{"compound": "SiO₂/4H-SiC (polar faces)", "system": "Si atom (bonded to 1 O at 1.64 Å and 3 C at 1.88 to 1.90 Å; 4.1 Å from the defect's centre; 0.7 Å into the 4H-SiC from the interface at the Si face (0001) of 4H-SiC) at interstitial H (charge +1; 4.5 Å into the 4H-SiC from the interface at the Si face (0001) of 4H-SiC) in a stack", "method": "HSE06 ΔSCF", "remark": "atoms' shifts narrowly missed their lab check; one small model of the interface; the frozen core made Si's shifts 12% too large in test molecules", "core-level Si 2p binding-energy shift (relative to the same atom without the defect) [eV]": 0.37}
{"compound": "low-density amorphous InGaZnO₄ (4.75 g/cm³)", "system": "O atom (neighbours Ga at 1.86 Å (which has 4 O), Ga at 1.95 Å (4 O), In at 2.05 Å (5 O)), undefected host, quenched structure no. 1, broadening width 1 eV, energies corrected to reproduce the experimental peak in ZnO", "method": "r2SCAN with half a core hole", "remark": "not checked against measurements; a learned potential made the glass", "peak cross-section of the O K-edge absorption (1st of 2 peaks) [Mb]": 1.18, "peak cross-section of the O K-edge absorption (2nd of 2 peaks) [Mb]": 1.11}
{"compound": "ordered Hf₀.₅Zr₀.₅O₂", "space_group": "Cmmm", "system": "substitutional Sc impurity at the Hf site, Δμ_i = 0 for all elements, relative to the elemental phases", "method": "r2SCAN with HSE06 band edges", "remark": "not checked against measurements", "formation energy with Fermi level in mid gap [eV]": 0.84, "most stable charge with Fermi level in mid gap [e]": -1}
{"compound": "amorphous oxide of In and Ga in the atomic ratio 1:2", "system": "Ga atom (neighbours O at 1.86, 1.90, 1.92, 1.98 and 2.07 Å; nearest metal Ga at 2.87 Å; 4.14 Å from the defect) at an O vacancy (charge +1; the missing O was bonded to 1 In and 2 Ga; nearest metals Ga at 1.5 Å, Ga at 2.1 Å, In at 2.2 Å, Ga at 3.4 Å and Ga at 3.4 Å)", "method": "LAK on r2SCAN geometries", "remark": "not checked against measurements; a learned potential made the glass; the isotropic part lacks core polarization; this form is never the stable one in HSE06", "isotropic ⁶⁹Ga hyperfine coupling [MHz]": 14.1, "principal ⁶⁹Ga hyperfine value (smallest in size) [MHz]": 12.1, "principal ⁶⁹Ga hyperfine value (middle in size) [MHz]": 12.5, "principal ⁶⁹Ga hyperfine value (largest in size) [MHz]": 17.5}
{"compound": "a-Si₃N₄ with an areal density of 4.3 per nm² for NH₂ and 4.3 per nm² for NH", "system": "reaction WCl5 → WCl5* (in which the surface's Si-N bond parts), surface cell area 1.16 nm², p = 10 Pa", "method": "transition-state theory on r2SCAN+rVV10", "remark": "this method missed its lab check on sticking probabilities; includes a surface proton's move; its edge-sharing tetrahedra may be unusually reactive; one patch of a glass that a learned potential made; the product can fall back, so it assumes a further step that takes 1 s; the slab has a lower form; with estimated vibrations", "log10 of the net rate per site in s⁻¹, ignoring competing reactions (150 °C)": -6.8, "log10 of the net rate per site in s⁻¹, ignoring competing reactions (250 °C)": -5.5, "log10 of the net rate per site in s⁻¹, ignoring competing reactions (350 °C)": -4.7, "log10 of the net rate per site in s⁻¹, ignoring competing reactions (450 °C)": -4.2}
{"compound": "hydroxylated monoclinic ZrO2(-111), with 4.5 bridging OH per nm²", "system": "Si atom (bonded to N and 3 C) of intact adsorbed SiMe3(NMe2), coverage 0.75 per nm²", "method": "PBEsol ΔSCF on r2SCAN+rVV10 geometries", "remark": "its lab check passed, but had no case like this; a bond of the surface opens", "core-level Si 2p3/2 binding energy (from the vacuum level of the adsorbate-free surface, calibrated to one measured line) [eV]": 105.58}
{"compound": "bromine-exchanged hydroxylated α-Al₂O₃(0001) (15.3 bridging OH nm⁻², 0.7 nm⁻² of them replaced by Br)", "system": "reaction OH(surface) + 1/2 Br2(g) → Br(surface) + 1/2 O2(g) + 1/2 H2(g), 1.37 nm² surface cell", "method": "r2SCAN+rVV10", "remark": "not checked against measurements", "mean reaction energy (from zero up to this coverage) [eV]": 2.30}
{"compound": "gaseous i-C4H10", "system": "name: isobutane", "method": "ωB97M-V//ωB97X-D3(BJ)", "vertical ionization energy [eV]": 11.36, "adiabatic ionization energy [eV]": 10.23}